a-In–Ga–Zn–O with cation ratio In:Ga:Zn = 4:2:3, 16 Ga atoms, quenched sample no. 5, free of defects | DFT-r2SCAN (remark: such values missed their lab check; a learned potential made the glass) | average magnitude of the ⁷¹Ga quadrupole coupling constant C_Q over all Ga atoms 14.5 MHz | mean absolute value of C_Q (eQV_zz/h) for ⁷¹Ga in the 13 GaO4 units 15.7 MHz | mean absolute value of C_Q (eQV_zz/h) for ⁷¹Ga in the 3 GaO5 units 9.10 MHz
amorphous In-Ga-Zn oxide (In:Ga:Zn = 1:1:2), 18 Ga atoms, defect-free, quenched sample 1 | LAK on r2SCAN geometries (remark: such values missed their lab check; a learned potential made the glass) | average magnitude of the ⁷¹Ga quadrupole coupling constant C_Q over all Ga atoms 16.6 MHz | mean absolute value of C_Q (eQV_zz/h) for ⁷¹Ga in the 15 GaO4 units 16.3 MHz | mean absolute value of C_Q (eQV_zz/h) for ⁷¹Ga in the 3 GaO5 units 17.8 MHz
a-In–Ga–Zn–O with cation ratio In:Ga:Zn = 1:3:6, 21 Ga atoms, quenched sample no. 3, free of defects | DFT-r2SCAN (remark: such values missed their lab check; a learned potential made the glass) | average magnitude of the ⁷¹Ga quadrupole coupling constant C_Q over all Ga atoms 14.4 MHz | mean absolute value of C_Q (eQV_zz/h) for ⁷¹Ga in the 19 GaO4 units 15.2 MHz
low-density a-InGaZnO4 (ρ = 4.75 g/cm³), 24 Ga atoms, quenched sample no. 4, free of defects | r2SCAN with semicore states (remark: such values missed their lab check; a learned potential made the glass) | average magnitude of the ⁷¹Ga quadrupole coupling constant C_Q over all Ga atoms 20.2 MHz | mean absolute value of C_Q (eQV_zz/h) for ⁷¹Ga in the 22 GaO4 units 20.8 MHz
amorphous In-Ga-Zn oxide (In:Ga:Zn = 5:1:3), 8 Ga atoms, defect-free, quenched sample 1 | HSE06 on r2SCAN geometries (remark: such values missed their lab check; a learned potential made the glass) | average magnitude of the ⁷¹Ga quadrupole coupling constant C_Q over all Ga atoms 17.5 MHz
a-In–Ga–Zn–O with cation ratio In:Ga:Zn = 3:1:2, 12 Ga atoms, quenched sample no. 7, free of defects | DFT-r2SCAN (remark: such values missed their lab check; a learned potential made the glass) | average magnitude of the ⁷¹Ga quadrupole coupling constant C_Q over all Ga atoms 14.8 MHz | mean absolute value of C_Q (eQV_zz/h) for ⁷¹Ga in the 9 GaO4 units 14.4 MHz | mean absolute value of C_Q (eQV_zz/h) for ⁷¹Ga in the 3 GaO5 units 15.9 MHz
amorphous In-Ga-Zn oxide (In:Ga:Zn = 2:1:1), 18 Ga atoms, defect-free, quenched sample 3 | HSE06 on r2SCAN geometries (remark: such values missed their lab check; a learned potential made the glass) | average magnitude of the ⁷¹Ga quadrupole coupling constant C_Q over all Ga atoms 15.9 MHz | mean absolute value of C_Q (eQV_zz/h) for ⁷¹Ga in the 12 GaO4 units 16.6 MHz | mean absolute value of C_Q (eQV_zz/h) for ⁷¹Ga in the 5 GaO5 units 15.2 MHz